{"compound": "CdSnSiO5", "space_group": "C2/c, no. 15", "method": "DD-RSH-CAM with spin-orbit coupling", "theoretical electronic band gap [eV]": 5.88}
{"compound": "ZnBe2Cl6", "space_group": "Ccce, no. 68", "method": "r2SCAN+rVV10", "formation energy from the elements [eV atom⁻¹]": -1.60}
{"compound": "Rb2BeSiO4", "space_group": "F-43m, no. 216", "method": "PBE0", "average volume per atom [Å3/atom]": 13.5}
{"compound": "Rb2AuIrBr6", "space_group": "Fm-3m, no. 225", "method": "r2SCAN+rVV10", "crystal density [g/cm^3]": 5.93, "E_compound − E_competing phases [meV per atom]": 117, "cohesive energy E_c [eV atom⁻¹]": 3.09, "N(E_F) [per eV per atom]": 0.12}